| Crystal | Symmetry | System | Theory | Remark | Result | measured |
|---|---|---|---|---|---|---|
| Pd2RuTa | P4/mmm, #123 | - | DFT-HSE06 | - | DOS within ~0.4 eV of EF 0.491 states/eV per atom | - |
| NaInGe | F-43m | - | AM05 | - | DOS within ~0.4 eV of EF 0.105 states/eV per atom | - |
| ZnAgAsO4 | I-4, #82 | - | DFT (LDA) | doubtful: it relaxed to a cell whose proportions differ from the given one's by over 8% | volume per atom 13.3 Å³ per atom | - |
| Rh3Ru3Ta2 | Pm, #6 | - | DFT-PBEsol | - | DOS within ~0.4 eV of EF 0.927 states/eV per atom; mixing enthalpy with respect to P63/mmc TaRh3 and P63/mmc TaRu3 -1.416 meV per atom | - |
| Zn2CdSe3 | Cc, #9 | - | HISS | - | computed band gap 2.38 eV | - |
| HfSc2Ge2 (100) surface | P4/mbm, #127 | t_film = 3.6 Å | DFT-PBEsol | - | vacuum work function 3.58 eV | - |
| YC2 | C2/m, #12 | neutral vacancy on the C sublattice (V_C) (next to 2 C), 24-atom host supercell | r2SCAN+rVV10 | - | DOS within ~0.4 eV of EF 0.144 states/eV per atom | - |
| CrGeO4 | I4_1md, #109 | - | DFT (LDA) | - | DOS within ~0.4 eV of EF 0.209 states/eV per atom; spin polarisation in the vicinity of the Fermi level 97.91 %; highest spin moment of any atom 1.951 Bohr magnetons | - |
| SnPtNb14 | Cmmm, #65 | Zr incorporated on the Nb sublattice (Zr_Nb) (site 6 of 6), x_Zr = 7.14% | DFT-r2SCAN | - | DOS within ~0.4 eV of EF 1.014 states/eV per atom | - |
| Pt2VSe4Te2 | C2/m, #12 | - | r2SCAN+D3(BJ) | - | DOS within ~0.4 eV of EF 0.379 states/eV per atom; spin polarisation in the vicinity of the Fermi level 35.47 %; highest spin moment of any atom 1.776 Bohr magnetons | - |
| Rh3CaO4 | Pm-3n, #223 | neutral Ca-on-Rh antisite defect (Ca_Rh), 32-atom cell, μi = μi(pure element) | DFT-HSE06 | doubtful: it includes the strain energy of another functional's geometry | formation energy E_f -2.54 eV | - |
| GaZr4Si | I422, #97 | Li incorporated on the Ga sublattice (Li_Ga), substitution level 1/4 | DFT-HSE06 | - | ΔE_sub 2.53 eV | - |
| Zn5Cu4 (110) surface | I4/mmm, #139 | t_film = 11.2 Å | AM05 | - | vacuum work function 3.91 eV | - |
| B5N3P2 | Imm2, #44 | neutral vacancy on the B sublattice (V_B) (next to 3 N), 70-atom cell, μi = μi(pure element) | MACE-MPA-0+D3(BJ) (machine-learned potential) | - | formation energy E_f 1.69 eV | - |
| CuSO4 | P21/m | - | r2SCAN+D3(BJ) | not the ground state | lattice parameter a 4.693 angstrom; lattice parameter b 6.698 angstrom; lattice parameter c 4.725 angstrom; ρ_calc 3.574 g cm⁻³; mean NN distance 1.566 angstrom; β (conventional cell) 93.01 degrees | CuSO4 (chalcocyanite, Pnma): density = 3.902 g/cm³ (synthetic, from X-ray cell) |
| MgScRhPt | F-43m | (110) surface, 8.9 Å film | r2SCAN+SOC | doubtful | DOS within ~0.2 eV of EF 0.371 states/eV per atom | - |
| NbMnCd2O6 | C2, #5 | - | DFT-HSE06 | not the ground state | average distance from Cd to its 3 nearest neighbors 2.269 angstrom | - |
| Zn3MgCa4 | I4/mmm, #139 | - | DFT-r2SCAN | - | ρ_calc 3.053 g cm⁻³; mean NN distance 3.192 angstrom; lattice parameter a 7.444 angstrom; lattice parameter c 14.95 angstrom; average distance from Ca to its 14 nearest neighbors 3.444 angstrom | - |
| SnAg4Au4 | I4/mmm, #139 | - | DFT-r2SCAN | - | formation energy -0.05 eV/atom | - |
| Mn3LaGe2 | P6_3/mmc, #194 | - | DFT-PBEsol | - | formation energy -0.34 eV/atom | - |
| 6R-TaS2 | - | - | r2SCAN+rVV10 | doubtful: a reported test of magnetic order or of stability may not show what is said of it | DOS within ~0.4 eV of EF 0.505 states/eV per atom | - |
| Hf2PtNiSi2 | R3m | (11-20) surface, 10.4 Å film | r2SCAN+rVV10 | doubtful: the gap is so narrow that the bands may be crossed or inverted | computed band gap 0.11 eV | - |
| B4P2AsSb (11-20) surface | R3m, #160 | t_film = 5.1 Å | DFT-PBEsol | - | vacuum work function 5.46 eV | - |
| BiSn4In10 | I4/m, #87 | - | PET-MAD-S 1.6 (machine-learned potential) | - | formation energy 0.07 eV/atom | - |
| Ga2Ni2Ca (100) surface | P4/nmm, #129 | t_film = 6.2 Å | HISS | - | DOS within ~0.2 eV of EF 0.350 states/eV per atom | - |
| BiLa6As3Te2 | P-1, #2 | neutral Te-on-As antisite defect (Te_As) (site 2 of 2), 36-atom host supercell | TM | - | DOS within ~0.4 eV of EF 0.404 states/eV per atom | - |
| Ca2Zn4InGa3 | P-4m2 | Sn substituting for In, 1 in 4 | HISS | - | DOS within ~0.4 eV of EF 0.242 states/eV per atom | - |
| Co4MoNb | P-3m1, #164 | - | DFT-r2SCAN | doubtful | highest spin moment of any atom 1.679 Bohr magnetons | - |
| CaPb2Br6 | C2/m | sheet, 1 layer | sX-LDA | - | computed band gap 3.70 eV | - |
| GaAlSe3 | Cmc21 | - | PET-OMAD-S+D3(BJ) (machine-learned potential) | - | volume per atom 21.8 Å³ per atom | - |
| Al6Fe | Cmcm, #63 | Ta incorporated on the Al sublattice (Ta_Al) (site 2 of 3), substitution level 1/24 | PET-MAD-S 1.6 (machine-learned potential) | - | ΔE_sub 0.21 eV | - |
| SbVO4 | P2_1/c, #14 | - | SevenNet-0 (machine-learned potential) | not the ground state; without LO-TO splitting | maximum zone-center phonon frequency (no LO-TO splitting) 722 cm-1 | - |